Computed values

Ag, (111) film, about 9 Å thick, with Pd for the outermost Ag by DFT (PBEsol) -> E_vac − E_F 5.25 eV
trigonal CdZn₂Se₃ in P3m1, Cl dopant on a Se site (ClSe) (next to 4 Zn), on 1 of 12 sublattice sites by DFT (PBE) -> unit-cell parameter a 4.183 Å, lattice parameter c 10.30 Å, average distance from the dopant site to its 4 nearest neighbors 2.692 Å, volume change per atom 2.196 %
YScInN3 in Imm2 by DFT (PBE) -> polycrystalline transverse sound velocity 3.962 km s⁻¹, elastic-constant Debye temperature T_D 555.4 K
Mg2ZnO3 in Immm, (001) surface, 9.1 Å film by MACE-MPA-0 (machine-learned potential) -> E_surf 1.91 J/m2
1T-HfS₂, nanosheet, 4 ML by DFT (PBE) -> directionally averaged hole effective mass (harmonic mean) 2.611 mₑ
hexagonal Ag₃Cd in P6₃/mmc, (0001) face, 9.5 Å thick by DFT (PBEsol) -> E_vac − E_F 4.63 eV
MgZn3S4 in P3m1, neutral Zn vacancy (site 1 of 3), 32-atom cell, from the pure elements by DFT (PBEsol) -> formation energy E_f 4.25 eV
orthorhombic InAlPAs in Pmm2, Te dopant on a P site (TeP), on 1 of 8 sublattice sites by PET-OMAD-S (machine-learned potential) -> substitution energy E_sub 0.18 eV
tetragonal CdCuF₄ in I4/mcm by HSE06 hybrid DFT -> max. atomic spin moment m_s 0.819 μB
trigonal ZrTi₂N₃ in P3̄m1 by DFT (PBEsol) -> calculated E_gap 0.00 eV
tetragonal Mo₅Ge₃ in I4/mcm by revPBE -> mean density of states in a window of roughly ±0.4 eV centred on E_F 0.690 states/eV per atom
GaSe in P-6m2, sheet, 4 layers by MACE-MPA-0+D3(BJ) (machine-learned potential) -> cleavage energy E_cl 0.34 J/m2
tetragonal ZrAgGe in I4/mmm by DFT (PBEsol) -> unit-cell parameter a 3.876 Å, lattice parameter c 14.30 Å, calculated density 8.402 g cm⁻³, mean NN distance 2.721 Å, closest atom–atom distance 2.712 Å
tetragonal CrTiHfN₃ in I4mm, (110) face, 8.6 Å thick by DFT (PBEsol) -> E_surf 1.33 J/m2
Fe₄Co, (100)-oriented film, ~11 Å thick ({211} of the parent cubic lattice) by revPBE -> E_vac − E_F 3.40 eV
hexagonal TaNbN₂ in P6̄m2, neutral Ta vacancy (VTa), 36 atoms/cell by DFT (PBEsol) -> average outward movement of the atoms coordinating the defect site 0.089 Å, maximum host-atom displacement 0.110 Å